Crystal  Space group  Method  Lowest optical phonon at the zone centre (negative if imaginary) [cm⁻¹]
BePbSn2Te4  P2/m  r²SCAN  -262.2